Calculated properties

* tetragonal Sr2Pt3ZnSb4 (space group P-4m2): r2SCAN+SOC mean density of states in a window of roughly ±0.2 eV centred on EF 0.293 states/eV per atom
* tetragonal Ba2Zn7Cd (space group P-4m2), under uniaxial strain of +2% in the [110] direction: r2SCAN-L mean density of states in a window of roughly ±0.2 eV centred on EF 0.688 states/eV per atom
* triclinic CuCoCl3I (space group P1): optB88-vdW mean density of states in a window of roughly ±0.2 eV centred on EF 0.867 states/eV per atom, electron spin polarization in an energy window around EF -49.12 %, largest local spin magnetic moment μ_spin 2.439 μB
* monoclinic IrTa2Ge2 (space group C2/m): DFT (PBEsol) mean density of states in a window of roughly ±0.2 eV centred on EF 0.521 states/eV per atom
* rhombohedral CsIrF6 (space group R-3m), under uniaxial strain of +0.75% in the [0001] direction: vdW-DF-C09 (remark: doubtful: the average over energy may be far from the value at the Fermi level itself, and can even change the other way) mean density of states in a window of roughly ±0.2 eV centred on EF 0.966 states/eV per atom
* monoclinic Mo4WAl (space group C2/m), (001) plane strained biaxially by -1%: HSEsol+SOC mean density of states in a window of roughly ±0.2 eV centred on EF 0.399 states/eV per atom
* La3Al4Ge2 (space group C2/m): DFT (PBEsol) mean density of states in a window of roughly ±0.2 eV centred on EF 0.375 states/eV per atom, GH 55.53 GPa, VRH Young's modulus 133.2 GPa, ν_VRH 0.200, polycrystalline longitudinal sound velocity 5.293 km s⁻¹, aggregate shear-wave velocity VS 3.243 km s⁻¹
* TaCo2 (space group Fd-3m), +1.5% biaxial strain in the (001) plane: r2SCAN meta-GGA mean density of states in a window of roughly ±0.2 eV centred on EF 0.805 states/eV per atom, electron spin polarization in an energy window around EF 21.80 %, largest local spin magnetic moment μ_spin 1.528 μB
* tetragonal Sr2Ti2Bi2OF2 (space group I4/mmm): r2SCAN meta-GGA mean density of states in a window of roughly ±0.2 eV centred on EF 0.414 states/eV per atom
* TiRh (space group P4/mmm): DFT-LDA mean density of states in a window of roughly ±0.2 eV centred on EF 1.226 states/eV per atom, Fermi-surface average of vF 3.578 10⁵ m/s
* tetragonal ZrTiSi (space group I4/mmm): TM mean density of states in a window of roughly ±0.2 eV centred on EF 0.920 states/eV per atom
* trigonal ZrTaSTe3 (space group P3m1): DFT-LDA mean density of states in a window of roughly ±0.2 eV centred on EF 0.670 states/eV per atom
* quaternary Heusler CrFeCoGe (space group F-43m): r2SCAN meta-GGA mean density of states in a window of roughly ±0.2 eV centred on EF 0.525 states/eV per atom, Fermi-surface average of vF 1.868 10⁵ m/s, electron spin polarization in an energy window around EF 94.41 %, GH 66.96 GPa, VRH Young's modulus 180.8 GPa, elastic stiffness c11 225.7 GPa
* hexagonal IrGa2Al6 (space group P-62m): WC mean density of states in a window of roughly ±0.2 eV centred on EF 0.293 states/eV per atom
* V4CrCo3 (space group P4/mmm): DFT (PBEsol) mean density of states in a window of roughly ±0.2 eV centred on EF 0.990 states/eV per atom, electron spin polarization in an energy window around EF 51.91 %, largest local spin magnetic moment μ_spin 1.202 μB
* TaRhCo2 (space group P4/mmm), -3% biaxial strain in the (100) plane, other dimensions held: DFT (PBEsol) mean density of states in a window of roughly ±0.2 eV centred on EF 0.790 states/eV per atom, Fermi-surface average of vF 3.310 10⁵ m/s, energy difference ΔE with respect to the unstrained lattice 48.27 meV atom⁻¹, mean in-plane stress (negative in compression) -21.90 GPa
* orthorhombic FeCo3B2 (space group Fmm2): SOGGA mean density of states in a window of roughly ±0.2 eV centred on EF 1.021 states/eV per atom, electron spin polarization in an energy window around EF -52.67 %, largest local spin magnetic moment μ_spin 2.182 μB
* cubic NbRh2Al (space group Fm-3m): DFT (PBEsol) mean density of states in a window of roughly ±0.2 eV centred on EF 1.262 states/eV per atom, Fermi-surface average of vF 2.137 10⁵ m/s
* triclinic AgAu3In (space group P-1), at the lattice parameters of AgCu3In: DFT (PBEsol) (remark: doubtful) mean density of states in a window of roughly ±0.2 eV centred on EF 0.238 states/eV per atom
* trigonal CsNaCd2Sb2 (space group P-3m1), under uniaxial strain of +1.5% in the [1-100] direction: OFR2 mean density of states in a window of roughly ±0.2 eV centred on EF 0.089 states/eV per atom
* tetragonal SiSn (space group P-4m2): r2SCAN meta-GGA mean density of states in a window of roughly ±0.2 eV centred on EF 0.030 states/eV per atom, GH 39.58 GPa, VRH Young's modulus 98.19 GPa, elastic stiffness c11 120.7 GPa, elastic stiffness c12 24.48 GPa, elastic stiffness c13 42.82 GPa
* trigonal Ti3MoAl2 (space group P-3m1), under uniaxial strain of -0.75% in the [0001] direction: vdW-DF-C09 (remark: doubtful: the average over energy may be far from the value at the Fermi level itself, and can even change the other way) mean density of states in a window of roughly ±0.2 eV centred on EF 0.451 states/eV per atom
* hexagonal AuCu5 (space group P-62m): DFT (PBEsol) mean density of states in a window of roughly ±0.2 eV centred on EF 0.315 states/eV per atom
* Hg7Cu (space group I4/mmm): rev-vdW-DF2 mean density of states in a window of roughly ±0.2 eV centred on EF 0.332 states/eV per atom